DFT results

- diniobium nitride (P-31m), one Cl atom captured by the Nb monovacancy, Cl next to 5 Nb and 4 N: r²SCAN d_min(Cl-Nb) 2.43 Å, d_min(Cl-N) 2.58 Å, distance from Cl to the nearest ideal Nb lattice site (vacant) 1.01 Å